Compound; Space group; System; Method; Remark; Result
alpha-arsenic triselenide; -; W interstitial defect; G0W0 from r2SCAN + r2SCAN+rVV10 relaxation energies; "a lower state may be missing; spin-orbit coupling matters here, and is left out; less sure for a partly filled d or f shell; not converged with the cell's size; not checked against measurements"; "(2+/+) CTL above the VBM 0.54 eV; (+/0) CTL above the VBM 1.01 eV; (0/2-) CTL above the VBM 1.66 eV"
carbon; Fd-3m; Sb at a substitutional site, minimum-energy configuration at every charge state; HSE; -; "(+/0) CTL above the VBM 5.18 eV; pressure coefficient of the energy separation from the VBM up to the (+1/0) level 5 meV/GPa; pressure coefficient of EC − ε(+1/0) 1 meV/GPa"
W_i (intralayer) in free-standing monolayer 2H-WSe2; -; -; dielectric-dependent range-separated hybrid r2SCAN; "a charge is only barely stable; such values missed their lab check"; "(2+/+) CTL above the VBM 0.02 eV; (2+/+) CTL below the CBM 2.56 eV; charge-state transition energy E(+2/+1) on the absolute vacuum scale -5.75 eV"
β-silicon nitride; -; substitutional Au impurity at the Si site, net magnetization 2 μB (q = +1), 1 μB (q = 0); HSE; the spin is unsure; "(+/0) CTL above the VBM 0.35 eV; (+/0) CTL below the CBM 5.42 eV"
Au adatom on free-standing penta-PdS2 monolayer; -; -; dielectric-dependent range-separated hybrid r2SCAN; such values missed their lab check; "(+/0) CTL above the VBM 0.86 eV; (+/0) CTL below the CBM 1.89 eV; charge-state transition energy E(+1/0) on the absolute vacuum scale -5.67 eV; (0/-) CTL above the VBM 1.61 eV; (0/-) CTL below the CBM 1.15 eV; charge-state transition energy E(0/-1) on the absolute vacuum scale -4.92 eV"
Sn substituting for S in free-standing monolayer 1T-HfS2; -; -; r2SCAN+rVV10; "the carrier is lower when delocalised; such values missed their lab check"; "(-/2-) CTL above the VBM 2.23 eV; (-/2-) CTL below the CBM -0.60 eV; charge-state transition energy E(-1/-2) on the absolute vacuum scale -4.48 eV"
α-Al2O3; R-3c; interstitial Ir, net spin 0 μB at charge +1 and 1 μB at charge 0; r²SCAN; "one charge is never the lowest (negative U); this method missed its lab check"; "(+/0) CTL above the VBM 4.61 eV; (+/0) CTL below the CBM 2.54 eV"
Al7BN8; Cm; substitutional Y impurity at the Al site, chemically ordered alloy, 4b site, 4 N neighbors, mean bond length 1.90 Å; G0W0 from r2SCAN + r2SCAN relaxation energies; "less sure for a partly filled d or f shell; the host's gap may be too narrow; not converged with the cell's size; not checked against measurements"; (3+/2+) CTL above the VBM 0.50 eV
free-standing single layer of 1T-HfSe2 with one adsorbed hydrogen atom; -; -; HSE; "depends on the cell's size; the same atoms are lower as another defect; one charge is never the lowest in HSE06 (negative U); such values missed their lab check"; "(0/-) CTL above the VBM 1.07 eV; (0/-) CTL below the CBM 0.30 eV; charge-state transition energy E(0/-1) on the absolute vacuum scale -5.07 eV"
ScAl7N8; Cm; H interstitial defect, ordered alloy; HSE; "a lower state may be missing; the host's gap may be too narrow"; "(+/-) CTL above the VBM 3.33 eV; (+/-) CTL below the CBM 2.05 eV"
quartz (silica); P3_221; substitutional Nb impurity at the Si site; DD-RSH-CAM; "less sure for a partly filled d or f shell; the host's gap may be too wide; this method missed its lab check"; "(+/0) CTL above the VBM 6.48 eV; (+/0) CTL below the CBM 4.44 eV"
h-boron nitride; P6_3/mmc; substitutional Ca impurity at the B site; G0W0 from r2SCAN + r2SCAN+rVV10 relaxation energies; "the host's gap may be too narrow; not converged with the cell's size; not checked against measurements"; (0/-) CTL above the VBM 2.75 eV